Computed values

Task: estimate the MS-B86bl result for Ga substituting for Ge in Li2BaCd2Ge2 (R-3m) (1 in 8).
Answer: electronic density of states near the Fermi level (within about 0.4 eV) 0.292 states/eV per atom

Q: What does DD-RSH-CAM give for an As-on-Se substitution (site 1 of 2) in Ga2SeS (Pmn2_1, no. 31) (sublattice concentration 1/8)?
A: The calculated widest gap in the density of states around E_F is 1.298 eV and the calculated E_LUMO − E_HOMO is 0.000 eV.